Computed values

Formula, Space group, Case, Theory, Result
NaAlAsH, No. 186, +1% uniaxial strain along [11-20], evGW@r2SCAN, calculated band gap Eg 3.39 eV
NbW₃, No. 123, -, PET-MAD-S 1.6 (machine-learned potential), lowest Γ-point phonon frequency excluding acoustic modes (imaginary reported as negative) 130.1 cm⁻¹